Computed values

According to B3LYP-D4/C-PCM with no outer waters, [RuF2(OH)3(H2O)]− in water (octahedral structure, 2S + 1 = 3) has a highest harmonic wavenumber of 3802 cm-1.
According to B3LYP-D4/C-PCM with no outer waters, [Cu(HO2)(OH)(H2O)3] in aqueous solution (square pyramidal, doublet, ligand bound by 1 O, protonated at O; ligand, in any protonation state: peroxide) has a highest harmonic wavenumber of 3845 cm-1.
At the B3LYP-D4/C-PCM with no outer waters level, [MnO2(OH)2] in aqueous solution (tetrahedral, doublet) shows a highest harmonic wavenumber of 3689 cm-1.
At the B3LYP-D4/C-PCM with no outer waters level, [In(HSO4)(H2O)5]²⁺ in aqueous solution (octahedral, singlet, ligand bound by 1 sulfuryl O, protonated at sulfuryl O; ligand, in any protonation state: sulfate) shows a highest harmonic wavenumber of 3786 cm-1.
At the B3LYP-D4/C-PCM with no outer waters level, [Zr(NH3)(OH)2(H2O)5]²⁺ in aqueous solution (dodecahedral geometry, singlet state) shows a highest harmonic wavenumber of 3826 cm-1.
At the B3LYP-D4/C-PCM with no outer waters level, [Ca(C6H5O7)(H2O)5]− in water (dodecahedral, singlet, ligand bound by 1 alcohol OH and 2 carboxyl O, protonated at coordinated alcohol O; ligand, in any protonation state: citrate) shows a highest harmonic wavenumber of 3850 cm-1.
At the B3LYP-D4/C-PCM with no outer waters level, aqueous [Zr(H2PO4)(OH)(H2O)6]²⁺ (dodecahedral, singlet, ligand bound by 1 phosphoryl O, protonated at phosphoryl O ×2; ligand, in any protonation state: phosphate) shows a highest harmonic wavenumber of 3818 cm-1.
At the B3LYP-D4/C-PCM with no outer waters level, the [VO(C6H7O7)(OH)(H2O)]⁺ cation in water (distorted octahedral, singlet, ligand bound by 1 alcohol O and 2 carboxyl O, protonated at carboxyl O ×3; ligand, in any protonation state: citrate) shows a highest harmonic wavenumber of 3790 cm-1.
At the B3LYP-D4/C-PCM with no outer waters level, aqueous [CoF3(OH)]²⁻ (tetrahedral, quartet) shows a highest harmonic wavenumber of 3804 cm-1.
At the B3LYP-D4/C-PCM with no outer waters level, aqueous [AuCl(H2O)3]²⁺ (square planar, singlet) shows a highest harmonic wavenumber of 3712 cm-1.
According to B3LYP-D4/C-PCM with no outer waters, the aqueous species TeF6²⁻ (octahedral, S = 0) has a highest harmonic wavenumber of 475 cm-1.
According to B3LYP-D4/C-PCM with no outer waters, [Hg(C3H4N2)(H2O)5]²⁺ in aqueous solution (distorted octahedral, singlet, ligand bound by 1 ring N, protonated at ring N; ligand, in any protonation state: pyrazole) has a highest harmonic wavenumber of 3843 cm-1.